Simulation summary

Sc3Cu2Ag3 (P-62m)
functional: SevenNet-l3i5 (machine-learned potential)
V/N: 18.6 Å3/atom

Cl$_6$K$_2$ScTl (R3), R3 order with 80% unlike pairs
functional: PET-OMat-S (machine-learned potential)
V/N: 32.6 Å3/atom

UNi4Al (F-43m), +1% biaxial strain in the (001) plane
functional: r²SCAN
V/N: 13.3 Å3/atom

Hg$_5$PbS$_2$Te$_4$ (P3m1)
functional: CAM-B3LYP
V/N: 33.9 Å3/atom

Ca$_2$Cl$_6$Pb (P$\bar{3}$1m), P-31m order with 33% unlike pairs
functional: rev-vdW-DF2
V/N: 28.6 Å3/atom

Mn5Co (P-62m)
functional: PET-OMat-S (machine-learned potential)
V/N: 10.6 Å3/atom

CoCuRhW (F$\bar{4}$3m)
functional: GGA-PBEsol
V/N: 12.8 Å3/atom

VPt7 (Fm-3m), at 4 GPa
functional: optPBE-vdW
V/N: 15.3 Å3/atom

ilmenite-type MgSnO3 (R-3)
functional: DFT-LDA
V/N: 11.1 Å3/atom

HfNO$_2$Sc (I2$_1$2$_1$2$_1$), +2% biaxial strain in the (001) plane
functional: r²SCAN
V/N: 12.5 Å3/atom

CuMgRuZn (Pmmm), +2.4% biaxial strain in the (001) plane
functional: r²SCAN
V/N: 14.1 Å3/atom

CuP$_2$Si (I$\bar{4}$2d), -1.2% uniaxial strain along [100]
functional: r²SCAN
V/N: 17.7 Å3/atom